Simulation summary

| crystal | case | method | remark | XPS chemical shift of Hf 4f7/2 from the substrate component [eV] |
|---|---|---|---|---|
| pristine monoclinic HfO$_2$(001) | surface Hf atom (bonded to 4 O, and to 2 O of the adsorbate; 0.8 Å below the adsorbate-free surface's top heavy atom) beside intact adsorbed Mo(CO)6, at a coverage of 0.95/nm² | PBEsol ΔSCF on r²SCAN+rVV10 geometries | its lab check passed, but had no case like this; the surface is metastable, as it has a lower form; a bond of the surface opens; less sure, as electrons probably drifted into a level that the hole pulls down; less sure for a transition metal in a compound | 0.16 |